Calculated properties

According to RPBE, the V₃GaC₂(101̄0) surface (P6₃/mmc, no. 194) has an adsorption energy of atomic nitrogen at the GGA-RPBE level of -0.57 eV.
According to RPBE, the Y₈C₅(201̄) surface (C2/m, no. 12) has an adsorption energy of atomic nitrogen at the GGA-RPBE level of -1.32 eV.